Ge4SSeTe2 (#160) / PET-MAD-S 1.6 (machine-learned potential) / V/N 25 A^3/atom